DFT results

[LAK] tetragonal Tl2MgSiSe4 in I-42m, (100) slab, film 11.9 angstroms in thickness (remark: doubtful: it includes the strain energy of another functional's geometry): surface energy = 0.21 J/m2
[LDA] MgCdZn2S4 in I-42m, Hg substituting for Zn, 1 in 8 (remark: doubtful: it includes the strain energy of another functional's geometry): substitution energy = 1.27 eV
[SevenNet-l3i5 (machine-learned potential)] orthorhombic Ga6ZnMg5 in Immm: volume = 18.9 Å³/atom
[PBEsol] Sb3AsS6, Te-on-S substitution (Te_S) (site 4 of 6) in a sheet, 1-in-18 replacement: ionization energy = 5.35 eV
[r²SCAN] tetragonal Al4Cu in I4/mmm, Ge-on-Al substitution (Ge_Al) (next to 12 Al), 1-in-20 replacement: lattice constant a = 2.806 Å, lattice constant c = 18.86 Å, mean distance from the doped site to its 12 nearest neighbours = 2.849 Å, change in volume per atom = 0.455 %
[HSE06] SrCu3Ge2 in C2/m, (110) surface, 7.8 Å film: density of states within about 0.2 eV of the Fermi level = 0.306 states/eV per atom
[PBEsol] Rb2PdSSe in Cmc21, neutral Rb vacancy (9-fold site), 30-atom cell (remark: doubtful: the moment doesn't fit the electron count, so bands are partly filled on this k-mesh): calculated widest gap near the Fermi level = 1.013 eV, calculated gap between filled and empty levels = 0.000 eV
[HSE06] orthorhombic SnRh2Y5 in Fmmm: density of states within about 0.4 eV of the Fermi level = 0.746 states/eV per atom
[PBEsol] tetragonal Mn3MoCrV in I4/mmm: net magnetic moment = 0.09 μB/atom
[r²SCAN] monoclinic PdPtTe2Se2 in P21/c, (010) slab, film 16.3 angstroms in thickness: mean distance to the nearest neighbour = 2.573 Å, distance between the film's outermost nuclei = 14.68 Å, shortest distance between two atoms = 2.462 Å
[HSE06] monoclinic PbSrBa2Se4 in P2/m, neutral antisite Pb on the Se sublattice (Pb_Se) (next to 3 Ba, 2 Pb and 1 Sr), supercell of 32 atoms: mean outward shift of the defect site's first shell of neighbours = 0.125 Å, largest shift of a host atom = 0.236 Å
[r²SCAN] orthorhombic ZnCa3 in Cmcm, Zr-on-Ca substitution (Zr_Ca) (6-fold site), 1-in-18 replacement: density of states within about 0.4 eV of the Fermi level = 0.982 states/eV per atom
[HSE06] tetragonal ZrAg2CuLiSe4 in P-42m: formation energy = -0.87 eV/atom
[SCAN0] triclinic In2LiSe3I in P1: calculated band gap = 3.05 eV
[r²SCAN] orthorhombic IrTiSi in Pnma, neutral vacancy on the Ti sublattice (V_Ti), supercell of 24 atoms: mean outward shift of the defect site's first shell of neighbours = -0.038 Å, largest shift of a host atom = 0.223 Å
[HSE06] tetragonal Al4Cu2Ir2Ru in I-4m2, (100) slab, film 8.1 angstroms in thickness (remark: doubtful: it includes the strain energy of another functional's geometry): surface energy = -0.03 J/m2